Simulation summary

At the r2SCAN+rVV10 level, Te at the P position (Te_P) in Ag₃PSe₄ in Pmn2₁ (1 in every 4 substituted) shows a substitution energy of 1.24 eV.
At the r²SCAN level, the (11-20) surface of V4SnC2Se in P-6m2 (4.6 Å film) shows a surface energy of 1.83 J/m².
At the DFT-LDA level, V4WSn in Cmmm (remark: doubtful: it includes the strain energy of another functional's geometry) shows an energy of mixing from V5Sn and W5Sn in the Cmmm structure of 74.20 meV/atom.
At the HSE06+D3 level, SnPt₂S₂Se₄ in C2/m shows a theoretical smallest direct gap of 1.724 eV.
At the r²SCAN level, the (101) surface of Cr2B in I4/mcm (8.1 Å film) shows a mean distance to the nearest neighbour of 2.104 Å, a distance between the film's outermost nuclei of 6.707 Å and a shortest distance between two atoms of 1.988 Å.
At the HISS level, the (010) surface plane of tungsten silicide W₂Si in Fddd (4.2 Å thick film) shows a theoretical band gap of 0.00 eV.
At the HSE level, Bi substituting for Se (site 1 of 2) in CdZn5S4Se2 in Pm (1 in 4) shows a theoretical widest gap near the Fermi level of 0.802 eV and a theoretical gap between filled and empty levels of 0.000 eV.
According to HSE03, the (11-20) ordered PbS₀.₂₅Se₀.₅Te₀.₂₅ surface in R3m (8.7 Å thick film) has a theoretical smallest direct gap of 1.682 eV.
According to HSE, intermetallic Zr₃Pd₅ in P4/mmm (remark: doubtful: it includes the strain energy of another functional's geometry) has an energy of formation of -0.91 eV per atom.
At the HSE level, the (110) surface of BaSrPdAg in F-43m (13.5 Å film) shows a density of states within about 0.2 eV of the Fermi level of 0.518 states/eV per atom.
According to r²SCAN, a neutral In-on-Ga antisite (site 1 of 3) in In4Ga3AlAs8 in Pm (32-atom cell, from the pure elements) has a defect formation energy of 0.18 eV.
At the HSE level, the (110) Ge₃C₂ surface in Imm2 (11.4 Å thick film) (remark: doubtful: it includes the strain energy of another functional's geometry) shows a surface energy of 1.79 J/m².